DFT results

At the rMS-RPBEl level, a MgPdGa(100) slab (#107) (slab thickness = 6.5 Å) shows a calculated band gap of 0.00 eV.

According to MS2, K2PtTeSe (#12) has a calculated band gap of 1.07 eV.

According to HSE06, VRu2Ni (P4/mmm) has a calculated band gap of 0.00 eV.

At the r2SCAN level, an Au6CuAl2(010) slab (#69) (slab thickness = 11.2 Å) shows a calculated band gap of 0.00 eV.